Computed values

Pt in Fm-3m, no. 225, (701) surface plane, unreconstructed, vicinal to (100) by r2SCAN+rVV10 on rescaled PBEsol geometries (remark: not checked against measurements) -> work function 5.68 eV; vs lab value: Pt (Fm-3m): work function = 5.32 eV (Richardson plot, thermionic emission)